Calculated properties

| Crystal | System | Functional | Remark | Result |
|---|---|---|---|---|
| amorphous phase of In-Ga-Zn-O with 4:2:3 cation stoichiometry | Ga atom (bonded to 4 O; 3.31 Å from the defect) at interstitial H (charge -1; as a hydroxyl; nearest metals In at 2.6 Å, In at 2.7 Å, In at 2.8 Å, In at 2.8 Å and Zn at 3.1 Å) | HSE06 on r²SCAN geometries | such values missed their lab check; a learned potential made the glass; it may ionize in a larger cell; metals trap two of the electrons, and in HSE06 such forms are almost never as stable as charge +1; includes a lasting rearrangement of the glass | ⁷¹Ga quadrupole coupling constant (C_Q) -25.3 MHz |
| amorphous In-Ga-Zn oxide (In:Ga:Zn = 2:1:1) | Ga atom (bonded to 4 O; 3.80 Å from the defect) at interstitial H (charge +1; as a hydroxyl; nearest metals Ga at 2.5 Å, Zn at 2.6 Å, In at 2.7 Å, Zn at 2.8 Å and In at 3.0 Å) | r²SCAN | such values missed their lab check; a learned potential made the glass; includes a lasting rearrangement of the glass | ⁷¹Ga quadrupole coupling constant (C_Q) 11.5 MHz; asymmetry parameter η of the electric field gradient tensor 0.66 |
| InGaZnO$_{4}$ quenched into the amorphous state at 3 K ps⁻¹ | Ga atom (neighbours O at 1.83, 1.86, 1.87 and 1.90 Å; nearest metal Zn at 3.16 Å; 2.92 Å from the defect) at interstitial H (charge +1; as a hydroxyl; nearest metals Ga at 2.4 Å, In at 2.6 Å, Zn at 2.7 Å, Zn at 2.7 Å and Ga at 2.9 Å) | LAK on r²SCAN geometries | such values missed their lab check; a learned potential made the glass | ⁷¹Ga quadrupole coupling constant (C_Q) 11.9 MHz; asymmetry parameter η of the electric field gradient tensor 0.07 |
| amorphous phase of In-Ga-Zn-O with 1:1:2 cation stoichiometry | Ga atom (bonded to 4 O at 1.82 to 1.88 Å), defect-free quenched configuration #2 | r²SCAN | such values missed their lab check; a learned potential made the glass | ⁷¹Ga quadrupole coupling constant (C_Q) 15.6 MHz; asymmetry parameter η of the electric field gradient tensor 0.41 |
| amorphous gallium zinc oxide with an atomic Ga:Zn ratio of 1:2 | Ga atom (bonded to 5 O; 3.99 Å from the defect) at an O vacancy holding one H (charge +1; as H on metal; the missing O was bonded to 2 Ga and 1 Zn; nearest metals Ga at 1.8 Å, Zn at 1.9 Å, Zn at 2.5 Å, Ga at 3.2 Å and Zn at 3.6 Å) | HSE06 on r²SCAN geometries | such values missed their lab check; a learned potential made the glass; includes a lasting rearrangement of the glass; the sign means little, as η is near 1 | ⁷¹Ga quadrupole coupling constant (C_Q) -32.2 MHz |
| amorphous phase of In-Ga-Zn-O with 3:1:1 cation stoichiometry | Ga atom (bonded to 5 O; 3.41 Å from the defect) at interstitial H (charge -1; as H on metal; nearest metals Zn at 1.7 Å, In at 1.9 Å, In at 3.0 Å, In at 3.3 Å and Ga at 3.4 Å) | LAK on r²SCAN geometries | such values missed their lab check; a learned potential made the glass; usually not the lowest form at this charge; the sign means little, as η is near 1 | ⁷¹Ga quadrupole coupling constant (C_Q) -14.0 MHz |
| amorphous In-Ga-Zn oxide (In:Ga:Zn = 1:3:2) | Ga atom (bonded to 4 O; 3.94 Å from the defect) at interstitial H (charge -1; as H on metal; nearest metals Ga at 1.5 Å, Zn at 2.6 Å, Ga at 3.0 Å, Ga at 3.0 Å and Ga at 3.1 Å) | HSE06 on r²SCAN geometries | such values missed their lab check; a learned potential made the glass; usually not the lowest form at this charge | ⁷¹Ga quadrupole coupling constant (C_Q) -20.5 MHz |
| amorphous gallium zinc oxide with an atomic Ga:Zn ratio of 1:1 | Ga atom (bonded to 4 O; 2.43 Å from the defect) at interstitial H (charge +1; as a hydroxyl; nearest metals Ga at 2.4 Å, Ga at 2.6 Å, Zn at 2.6 Å, Zn at 2.6 Å and Zn at 2.6 Å) | LAK on r²SCAN geometries | such values missed their lab check; a learned potential made the glass; includes a lasting rearrangement of the glass | ⁷¹Ga quadrupole coupling constant (C_Q) -14.5 MHz |
| amorphous In-Ga oxide (In:Ga = 1:2) | Ga atom (bonded to 5 O at 1.87 to 2.04 Å), defect-free, quenched sample 2 | r²SCAN with semicore states | such values missed their lab check; a learned potential made the glass | ⁷¹Ga quadrupole coupling constant (C_Q) -14.7 MHz |
| amorphous phase of In-Ga-Zn-O with 2:1:2 cation stoichiometry | Ga atom (with a share of the trapped electrons; neighbours O at 1.88, 1.90 and 1.96 Å; nearest metal In at 2.73 Å; 1.24 Å from the defect) at an O vacancy (charge 0; the missing O was bonded to 1 In and 2 Ga; nearest metals Ga at 1.2 Å, In at 1.9 Å, Ga at 2.1 Å, Ga at 3.3 Å and Zn at 3.4 Å) | LAK on r²SCAN geometries | such values missed their lab check; a learned potential made the glass; it may ionize in a larger cell | ⁷¹Ga quadrupole coupling constant (C_Q) -24.9 MHz; asymmetry parameter η of the electric field gradient tensor 0.66 |
| a-Ga$_{2}$O$_{3}$ | Ga atom (bonded to 5 O; to 6 O without the defect; 2.24 Å from the defect) at an O vacancy holding two H (charge 0; as two H on metals; the missing O was bonded to 4 Ga; nearest metals Ga at 1.8 Å, Ga at 2.1 Å, Ga at 2.2 Å, Ga at 2.3 Å and Ga at 3.2 Å) | HSE06 on r²SCAN geometries | such values missed their lab check; a learned potential made the glass | ⁷¹Ga quadrupole coupling constant (C_Q) -20.5 MHz |
| amorphous In-Ga-Zn oxide (In:Ga:Zn = 1:2:1) | Ga atom (bonded to 4 O; to 5 O without the defect; 2.90 Å from the defect) at an O vacancy holding one H (charge -1; as H on metal; the missing O was bonded to 1 In and 2 Ga; nearest metals In at 1.6 Å, Ga at 1.7 Å, Ga at 2.0 Å, Zn at 3.4 Å and In at 3.8 Å) | r²SCAN | such values missed their lab check; a learned potential made the glass; metals trap two of the electrons, and in HSE06 such forms are almost never as stable as charge +1 | ⁷¹Ga quadrupole coupling constant (C_Q) -22.9 MHz; asymmetry parameter η of the electric field gradient tensor 0.27 |
| amorphous indium gallium oxide with an atomic In:Ga ratio of 1:5 | Ga atom (bonded to 4 O; 3.23 Å from the defect) at an O vacancy holding one H (charge +1; as H on metal; the missing O was bonded to 3 Ga; nearest metals Ga at 1.8 Å, Ga at 2.2 Å, Ga at 2.3 Å, Ga at 2.8 Å and Ga at 3.4 Å) | LAK on r²SCAN geometries | such values missed their lab check; a learned potential made the glass | ⁷¹Ga quadrupole coupling constant (C_Q) 18.7 MHz |
| amorphous phase of In-Ga-Zn-O with 1:4:1 cation stoichiometry | Ga atom (bonded to 4 O at 1.80 to 1.86 Å), defect-free quenched configuration #1 | r²SCAN with semicore states | such values missed their lab check; a learned potential made the glass | ⁷¹Ga quadrupole coupling constant (C_Q) 12.7 MHz |
| amorphous gallium zinc oxide with an atomic Ga:Zn ratio of 5:1 | Ga atom (bonded to 4 O and 1 H; to 5 O without the defect; 1.73 Å from the defect) at an O vacancy holding two H (charge 0; as two H on metals; the missing O was bonded to 3 Ga; nearest metals Ga at 1.6 Å, Ga at 2.0 Å, Ga at 2.1 Å, Ga at 3.5 Å and Ga at 3.5 Å) | LAK on r²SCAN geometries | such values missed their lab check; a learned potential made the glass | ⁷¹Ga quadrupole coupling constant (C_Q) -10.6 MHz |
| amorphous indium gallium oxide with an atomic In:Ga ratio of 1:1 | Ga atom (bonded to 4 O; to 5 O without the defect; 2.29 Å from the defect) at an O vacancy (charge +2; the missing O was bonded to 2 In and 1 Ga; nearest metals In at 2.2 Å, In at 2.2 Å, Ga at 2.3 Å, Ga at 3.5 Å and Ga at 3.5 Å) | HSE06 on r²SCAN geometries | such values missed their lab check; a learned potential made the glass | ⁷¹Ga quadrupole coupling constant (C_Q) -17.0 MHz |
| amorphous phase of In-Ga-Zn-O with 2:3:1 cation stoichiometry | Ga atom (bonded to 6 O at 1.90 to 2.12 Å), defect-free quenched configuration #2 | HSE06 on r²SCAN geometries | such values missed their lab check; a learned potential made the glass | ⁷¹Ga quadrupole coupling constant (C_Q) 10.6 MHz |
| amorphous phase of In-Ga-Zn-O with 4:1:1 cation stoichiometry | Ga atom (bonded to 4 O at 1.83 to 1.88 Å), defect-free quenched configuration #2 | LAK on r²SCAN geometries | such values missed their lab check; a learned potential made the glass | ⁷¹Ga quadrupole coupling constant (C_Q) 11.3 MHz |
| amorphous indium gallium oxide with an atomic In:Ga ratio of 2:1 | Ga atom (bonded to 6 O; 3.63 Å from the defect) at an O vacancy holding one H (charge +1; as H on metal; the missing O was bonded to 2 In and 1 Ga; nearest metals In at 2.0 Å, In at 2.1 Å, Ga at 2.8 Å, In at 3.1 Å and Ga at 3.2 Å) | LAK on r²SCAN geometries | such values missed their lab check; a learned potential made the glass; includes a lasting rearrangement of the glass | ⁷¹Ga quadrupole coupling constant (C_Q) 24.3 MHz |
| amorphous phase of In-Ga-Zn-O with 2:2:1 cation stoichiometry | Ga atom (bonded to 4 O; 3.27 Å from the defect) at interstitial H (charge -1; as H on metal; nearest metals In at 1.7 Å, Ga at 2.5 Å, Ga at 2.6 Å, Ga at 3.3 Å and Ga at 3.3 Å) | HSE06 on r²SCAN geometries | such values missed their lab check; a learned potential made the glass; the structure isn't a minimum in HSE06; usually not the lowest form at this charge | ⁷¹Ga quadrupole coupling constant (C_Q) 13.1 MHz |
| amorphous Ga-Zn oxide (Ga:Zn = 2:1) | Ga atom (bonded to 4 O; 3.70 Å from the defect) at an O vacancy holding one H (charge -1; as H on metal; the missing O was bonded to 2 Ga and 1 Zn; nearest metals Ga at 1.3 Å, Ga at 2.0 Å, Zn at 2.1 Å, Ga at 3.1 Å and Ga at 3.3 Å) | r²SCAN | such values missed their lab check; a learned potential made the glass; metals trap two of the electrons, and in HSE06 such forms are almost never as stable as charge +1; the sign means little, as η is near 1 | ⁷¹Ga quadrupole coupling constant (C_Q) 21.6 MHz; asymmetry parameter η of the electric field gradient tensor 0.93 |
| amorphous phase of In-Ga-Zn-O with 1:3:6 cation stoichiometry | Ga atom (bonded to 4 O; 3.88 Å from the defect) at interstitial H (charge -1; as a hydroxyl; nearest metals Ga at 2.3 Å, Zn at 2.4 Å, Zn at 2.7 Å, Zn at 2.8 Å and In at 3.0 Å) | LAK on r²SCAN geometries | such values missed their lab check; a learned potential made the glass; metals trap two of the electrons, and in HSE06 such forms are almost never as stable as charge +1 | ⁷¹Ga quadrupole coupling constant (C_Q) 24.8 MHz |
| amorphous In-Ga oxide (In:Ga = 3:1) | Ga atom (with a share of the trapped electrons; neighbours O at 1.86, 1.88 and 1.89 Å; nearest metal In at 2.74 Å; 1.31 Å from the defect) at an O vacancy holding one H (charge -1; as H on metal; the missing O was bonded to 3 In and 1 Ga; nearest metals Ga at 1.3 Å, In at 1.7 Å, In at 2.6 Å, In at 2.6 Å and In at 3.7 Å) | LAK on r²SCAN geometries | such values missed their lab check; a learned potential made the glass; metals trap two of the electrons, and in HSE06 such forms are almost never as stable as charge +1 | ⁷¹Ga quadrupole coupling constant (C_Q) 36.2 MHz; asymmetry parameter η of the electric field gradient tensor 0.27 |
| amorphous gallium zinc oxide with an atomic Ga:Zn ratio of 1:5 | Ga atom (bonded to 4 O; 3.59 Å from the defect) at an O vacancy holding one H (charge -1; as H on metal; the missing O was bonded to 1 Ga and 3 Zn; nearest metals Zn at 1.4 Å, Zn at 1.9 Å, Zn at 2.0 Å, Ga at 2.3 Å and Zn at 3.3 Å) | HSE06 on r²SCAN geometries | such values missed their lab check; a learned potential made the glass; it may ionize in a larger cell; metals trap two of the electrons, and in HSE06 such forms are almost never as stable as charge +1 | ⁷¹Ga quadrupole coupling constant (C_Q) 6.2 MHz |